Computed values

At the CCSD(T)//ωB97X-D3(BJ) level, dissociative ionization of gaseous SiHBr3 into SiHBr2 + Br⁺ + 2 e⁻ by electron impact (remark: not checked against measurements) shows a thermodynamic threshold energy at 0 K of 15.53 eV.
At the PBE0-D3(BJ)//ωB97X-D3(BJ) level, the gas-phase ion-pair formation e⁻ + IrCp(C4H6) → Ir(C4H6)⁺ + Cp⁻ + e⁻ (ligand: butadiene) (remark: not checked against measurements) shows a thermodynamic threshold energy at 0 K of 9.98 eV.
At the PBE0-D3(BJ)//ωB97X-D3(BJ) level, the gas-phase ion-pair formation e⁻ + Hf(tBu)Cl3 → HfCl3⁻ + tBu⁺ + e⁻ (remark: not checked against measurements) shows a thermodynamic threshold energy at 0 K of 8.40 eV.
At the ωB97M-V//ωB97X-D3(BJ) level, the gas-phase dissociative electron attachment e⁻ + MoCpBr → MoBr⁻ + Cp (remark: not checked against measurements) shows a thermodynamic threshold energy at 0 K of 2.54 eV.
At the B2GP-PLYP-D3(BJ)//ωB97X-D3(BJ) level, the gas-phase ion-pair formation e⁻ + OiPr → iPr⁺ + O⁻ + e⁻ (parent molecule: isopropoxyl radical) (remark: not checked against measurements) shows a thermodynamic threshold energy at 0 K of 9.75 eV.
At the r²SCAN-D4//ωB97X-D3(BJ) level, F atom elimination from BOF upon gas-phase electron capture to leave the BO⁻ anion (remark: not checked against measurements) shows a thermodynamic threshold energy at 0 K of 4.45 eV.
According to r²SCAN-D4//ωB97X-D3(BJ), Cl⁻ formation from gaseous WFCl4 by electron-induced ion-pair dissociation, leaving WFCl3⁺ (remark: not checked against measurements) has a thermodynamic threshold energy at 0 K of 7.71 eV.
According to B2GP-PLYP-D3(BJ)//ωB97X-D3(BJ), Cl⁻ formation from gaseous TiCl4(OH2) by electron-induced ion-pair dissociation, leaving TiCl3(OH2)⁺ (remark: not checked against measurements) has a thermodynamic threshold energy at 0 K of 7.27 eV.
At the ωB97M-V//ωB97X-D3(BJ) level, dissociative electron attachment to gas-phase SnHI2 yielding H⁻ and SnI2 (remark: not checked against measurements) shows a thermodynamic threshold energy at 0 K of 0.49 eV.
At the CCSD(T)//ωB97X-D3(BJ) level, the gas-phase dissociative ionization e⁻ + SiH3(CF3) → SiH3 + CF3⁺ + 2 e⁻ (remark: not checked against measurements) shows a thermodynamic threshold energy at 0 K of 12.68 eV.
According to ωB97M-V//ωB97X-D3(BJ), the gas-phase ion-pair formation e⁻ + GeCl3(NEtMe) → GeCl2(NEtMe)⁺ + Cl⁻ + e⁻ (remark: not checked against measurements) has a thermodynamic threshold energy at 0 K of 7.50 eV.
At the ωB97M-V//ωB97X-D3(BJ) level, the gas-phase dissociative ionization e⁻ + VI2 → VI + I⁺ + 2 e⁻ (remark: not checked against measurements; includes a large, rough spin-orbit shift) shows a thermodynamic threshold energy at 0 K of 13.49 eV.
At the ωB97M-V//ωB97X-D3(BJ) level, the gas-phase dissociative electron attachment e⁻ + Y(OMe) → Y + OCH3⁻ (remark: not checked against measurements; an atom's spin-orbit lowering may be too small) shows a thermodynamic threshold energy at 0 K of 3.60 eV.
At the CCSD(T)//ωB97X-D3(BJ) level, the gas-phase dissociative ionization e⁻ + SiCl2(OMe) → SiCl2 + OCH3⁺ (rearranged) + 2 e⁻ (remark: not checked against measurements) shows a thermodynamic threshold energy at 0 K of 10.20 eV.
At the CCSD(T)//ωB97X-D3(BJ) level, the gas-phase dissociative electron attachment e⁻ + Si(vinyl)2 → Si(vinyl) + C2H3⁻ (remark: not checked against measurements) shows a thermodynamic threshold energy at 0 K of 2.97 eV.
According to r²SCAN-D4//ωB97X-D3(BJ), the gas-phase dissociative ionization e⁻ + Al(CH2SiMe3)Cl2 → AlCl2 + CH2SiMe3⁺ (rearranged) + 2 e⁻ (remark: not checked against measurements) has a thermodynamic threshold energy at 0 K of 9.95 eV.
According to B2GP-PLYP-D3(BJ)//ωB97X-D3(BJ), dissociative ionization of gaseous SiH3F into SiH2F + H⁺ + 2 e⁻ by electron impact (remark: not checked against measurements) has a thermodynamic threshold energy at 0 K of 17.49 eV.
At the ωB97M-V//ωB97X-D3(BJ) level, the SH⁻ + Zr(SH)3 fragmentation channel in DEA to gaseous Zr(SH)4 (remark: not checked against measurements) shows a thermodynamic threshold energy at 0 K of 1.50 eV.
At the B2GP-PLYP-D3(BJ)//ωB97X-D3(BJ) level, the gas-phase electron-impact dissociative ionization Bi(SiH3)2 + e⁻ → SiH3⁺ + Bi(SiH3) + 2e⁻ (remark: not checked against measurements) shows a thermodynamic threshold energy at 0 K of 10.02 eV.
According to B2GP-PLYP-D3(BJ)//ωB97X-D3(BJ), the gas-phase dissociative electron attachment e⁻ + RhCl2(NH2) → RhCl2⁻ + NH2 (remark: not checked against measurements; a ground state's spin is unsure) has a thermodynamic threshold energy at 0 K of -0.99 eV.
According to B2GP-PLYP-D3(BJ)//ωB97X-D3(BJ), Cl-atom loss on electron ionization of gaseous ZrCl3(OSiH3) (products: ZrCl2(OSiH3)⁺ + Cl + 2 e⁻) (remark: not checked against measurements) has a thermodynamic threshold energy at 0 K of 12.28 eV.
According to PBE0-D3(BJ)//ωB97X-D3(BJ), the gas-phase dissociative ionization e⁻ + SiF3(OSiMe3) → SiF2(OSiMe3)⁺ (rearranged) + F + 2 e⁻ (remark: not checked against measurements) has a thermodynamic threshold energy at 0 K of 12.77 eV.
According to ωB97M-V//ωB97X-D3(BJ), the gas-phase dissociative ionization e⁻ + PH2(SiMe3) → PH2 + SiMe3⁺ + 2 e⁻ (remark: not checked against measurements) has a thermodynamic threshold energy at 0 K of 9.34 eV.
At the PBE0-D3(BJ)//ωB97X-D3(BJ) level, H-atom loss on electron ionization of gaseous CH2FI (products: CHFI⁺ + H + 2 e⁻) shows a thermodynamic threshold energy at 0 K of 12.20 eV.
According to B2GP-PLYP-D3(BJ)//ωB97X-D3(BJ), the gas-phase dissociative ionization e⁻ + TiF4(C2H4) → TiF3(C2H4)⁺ + F + 2 e⁻ (remark: not checked against measurements) has a thermodynamic threshold energy at 0 K of 13.04 eV.
According to B2GP-PLYP-D3(BJ)//ωB97X-D3(BJ), the gas-phase dissociative electron attachment e⁻ + Al(iPr) → Al + iPr⁻ (remark: not checked against measurements) has a thermodynamic threshold energy at 0 K of 2.87 eV.
At the B2GP-PLYP-D3(BJ)//ωB97X-D3(BJ) level, H⁻ formation from gaseous OsH3 by electron-induced ion-pair dissociation, leaving OsH2⁺ (remark: not checked against measurements) shows a thermodynamic threshold energy at 0 K of 10.75 eV.
According to ωB97M-V//ωB97X-D3(BJ), the gas-phase dissociative ionization e⁻ + ZnMe(NEtMe) → ZnMe⁺ + NEtMe + 2 e⁻ (remark: not checked against measurements) has a thermodynamic threshold energy at 0 K of 10.24 eV.
According to CCSD(T)//ωB97X-D3(BJ), the gas-phase dissociative ionization e⁻ + InMe(iPr) → In(iPr) + CH3⁺ + 2 e⁻ (remark: not checked against measurements) has a thermodynamic threshold energy at 0 K of 10.91 eV.
At the r²SCAN-D4//ωB97X-D3(BJ) level, the gas-phase dissociative ionization e⁻ + SiMe(NC4H8) → SiMe + NC4H8⁺ (rearranged) + 2 e⁻ (ligand: pyrrolidino) (remark: not checked against measurements) shows a thermodynamic threshold energy at 0 K of 9.14 eV.
At the ωB97M-V//ωB97X-D3(BJ) level, the gas-phase ion-pair formation e⁻ + GaCl(NEtMe) → Ga(NEtMe)⁺ + Cl⁻ + e⁻ (remark: not checked against measurements) shows a thermodynamic threshold energy at 0 K of 6.13 eV.
At the B2GP-PLYP-D3(BJ)//ωB97X-D3(BJ) level, the gas-phase dissociative ionization e⁻ + Rh(CO)(PF3) → Rh(CO) + PF3⁺ + 2 e⁻ (remark: not checked against measurements) shows a thermodynamic threshold energy at 0 K of 12.89 eV.